r2SCAN meta-GGA gives a Ga atom (with a share of the trapped electrons; neighbours O at 1.88, 1.93 and 1.97 Å; nearest metal Ga at 3.12 Å; 1.76 Å from the defect) at an O vacancy (charge 0; the missing O was bonded to 1 In and 3 Ga; nearest metals Ga at 1.8 Å, Ga at 2.3 Å, Ga at 2.3 Å, In at 2.4 Å and Ga at 3.6 Å) in amorphous InGaZnO4 (remark: a learned potential made the glass; it may ionize in a larger cell) a gain ΔNs in sphere-integrated s-state occupation, referenced to the same atom in the defect-free system of 0.14.
r2SCAN on r2SCAN+rVV10 geometries gives a Cl atom (in Cl4W; bonded to W; Cl-W 2.25 Å; one of 2 alike) of the adsorbed product of the step O-H* + WCl5 → O-WCl4* + HCl on OH-terminated α-cristobalite SiO₂(101) bearing 4.9 single Si–OH groups per square nanometer (coverage 0.61 per nm²) (remark: the product may have lower forms; less sure, as electrons probably drifted into a level that the hole pulls down) a net Bader charge of the core-ionized chlorine atom, core-hole charge included of 0.13 e and a gain in QTAIM electron population of the adsorbate due to the core hole (exaggerates the charge transfer) of 0.17.